First-principles data

Q: What does PBE+D3(BJ) give for Zr3STe5 in P3m1 ((0001) in-plane biaxial strain of -3%, no out-of-plane cell relaxation)?
A: The mean NN distance is 2.792 Å, the smallest first-neighbour distance of sulfur is 2.541 Å and the longest S–neighbour distance in the first coordination sphere is 2.541 Å.

Q: What does r²SCAN give for YIr2 in Fd-3m (lattice fixed to that of YAl2)?
A: The mean NN distance is 2.935 Å and the mean bond length between the Ir site and its 6 nearest neighbours is 2.775 Å.

Task: estimate the r²SCAN result for Co2PtNiSi4 in Pm (+2.4% strain along [010], no Poisson relaxation).
Answer: mean NN distance 2.291 Å, smallest first-neighbour distance of nickel 2.335 Å and longest Ni–neighbour distance in the first coordination sphere 2.855 Å

Task: estimate the PBE result for a free-standing 2D crystal of Si2AsP (in-plane strain: +1%, biaxial).
Answer: mean NN distance 2.324 Å, thickness between the outermost atoms 4.728 Å, smallest first-neighbour distance of phosphorus 2.279 Å and longest P–neighbour distance in the first coordination sphere 2.321 Å